Crystal	Space group	Functional	Remark	Result
Cs3BiO4	I-42m	r2SCAN+rVV10	the crystal is unstable	energy to give off O2 0.66 eV per molecule
Ra2PbO4	Pnma	r2SCAN meta-GGA	the crystal is unstable	energy to give off O2 2.29 eV per molecule
Cs4PbO4	P-1	r2SCAN meta-GGA	-	energy to give off O2 3.31 eV per molecule; mass that the first step gives off as O2 2.0 %